Simulation summary

orthorhombic Ni$_{6}$Al$_{5}$Sn (Cmmm) by PBEsol => ΔH$_{f}$ -0.56 eV atom⁻¹
monoclinic Y$_{3}$ScGeBiTe$_{2}$ (Pm) by optB88-vdW => ΔH$_{f}$ -1.22 eV atom⁻¹
rhombohedral ordered In$_{0.5}$Al$_{0.5}$Se (R$\bar{3}$m) by TM => ΔH$_{f}$ -0.59 eV atom⁻¹
hexagonal Hf$_{5}$Al (P$\bar{6}$2m) by r²SCAN => ΔH$_{f}$ -0.12 eV atom⁻¹
monoclinic Y$_{4}$CoCuPd (P2/m) by GAM => ΔH$_{f}$ -0.03 eV atom⁻¹
trigonal Si$_{5}$NbAl$_{2}$C$_{4}$ (P3m1) by PET-OMAD-S (machine-learned potential) => ΔH$_{f}$ 0.23 eV atom⁻¹
monoclinic ordered GaSb$_{0.25}$As$_{0.75}$ (Cm) by rev-vdW-DF2 (remark: doubtful: it includes the strain energy of another functional's geometry) => ΔH$_{f}$ -0.23 eV atom⁻¹
Al2Bi2Se5 (P-3m1) by r²SCAN (remark: doubtful: it includes the strain energy of another functional's geometry) => ΔH$_{f}$ -0.49 eV atom⁻¹
Co3CuIn2 (P3m1) by PBEsol => ΔH$_{f}$ 0.40 eV atom⁻¹
tetragonal Ca$_{2}$NiCu$_{3}$Ga$_{4}$ (P$\bar{4}$m2) by MACE-MPA-0 (machine-learned potential) => ΔH$_{f}$ -0.35 eV atom⁻¹
hexagonal germanium(II) selenide (P6$_{3}$mc) by r2SCAN+rVV10 => ΔH$_{f}$ -0.01 eV atom⁻¹; vs measured: GeSe (Pnma): formation enthalpy -50.3 kJ/mol (298.15 K)
monoclinic BaZrTi$_{2}$O$_{7}$ (C2) by HSE06 => ΔH$_{f}$ -3.33 eV atom⁻¹